Task: estimate the HSE result for TaMo7 (Cmmm).
Answer: density of states within about 0.2 eV of the Fermi level 0.438 states/eV per atom

Task: estimate the HSEsol result for Ni5SiAs (P4/mmm) (remark: without LO-TO splitting).
Answer: highest zone-center phonon frequency 339 cm⁻¹

Q: What does GAM give for Na2SiN2 (C2/m) (remark: without LO-TO splitting)?
A: The highest zone-center phonon frequency is 1246 cm⁻¹.

Task: estimate the GGA-PBEsol result for Rb2Li2SnO4 (C2/m).
Answer: volume 13 Å³ per atom

Q: What does PBEsol+SOC give for LaGdCo6B4 (P6/mmm)?
A: The net magnetic moment is 0.6 μB per atom.

Q: What does r2SCAN+SOC give for WKRb2S4 (I-42m)?
A: The formation energy is -1.1 eV per atom.

Task: estimate the GGA-PBEsol result for Al2Se5 (I4/m) (+2% [100] uniaxial strain, lateral dimensions fixed).
Answer: static dielectric constant 20

Task: estimate the GGA-PBEsol result for magnesium boron nitride (P4/mmm) (uniaxially strained by -2.4% along [110]) (remark: without LO-TO splitting).
Answer: highest zone-center phonon frequency 1746 cm⁻¹

Task: estimate the HSE result for V4Ta2C3N3 (P3m1).
Answer: calculated band gap 0.0 eV

Task: estimate the r2SCAN+rVV10 result for SnPbS2 (Amm2) (remark: without LO-TO splitting).
Answer: highest zone-center phonon frequency 270 cm⁻¹

Q: What does GGA-PBEsol give for Ba4MgTe5 (R-3m)?
A: The volume is 38 Å³ per atom.

Q: What does PET-OMAD-S (machine-learned potential) give for Hg4Mg2SeS5 (Cm)?
A: The formation energy is -0.6 eV per atom.

Q: What does HSE give for PbCuPtMg (F-43m)?
A: The formation energy is -0.3 eV per atom.

Task: estimate the OFR2 result for Ti6GeSi (P-6m2).
Answer: density of states within about 0.2 eV of the Fermi level 0.870 states/eV per atom

Q: What does mBEEF give for PdLiKCl6 (P312) (-0.8% isotropic strain within the (11-20) plane)?
A: The energy relative to the unstrained cell is 0.530 meV/atom and the mean in-plane stress, positive in tension is -0.261 GPa.

Task: estimate the r²SCAN result for zircon-type YAsO4 (I41/amd).
Answer: mean lattice thermal conductivity at 300 K 13.30 W/(m K), lattice thermal conductivity across the c axis at 300 K 11.17 W/(m K), lattice thermal conductivity along the c axis at 300 K 17.56 W/(m K) and mean lattice thermal conductivity at 300 K with a single isotope of each element 13.31 W/(m K)